{"formula": "Nb4V2Mo3", "sg": "P-3m1", "xc": "DFT (r2SCAN)", "saturation magnetization [T]": 0.15, "spin polarization at E_F [%]": -34}